Ni adatom on suspended graphene with a double vacancy in which 4 of the edge carbons are substituted by O, relaxed adsorption geometry | r2SCAN+rVV10 (remark: the spin state depends on the k-mesh) | local magnetic moment on the Ni atom from Hirshfeld partitioning 0.91 Bohr magnetons | net spin magnetization 1 Bohr magnetons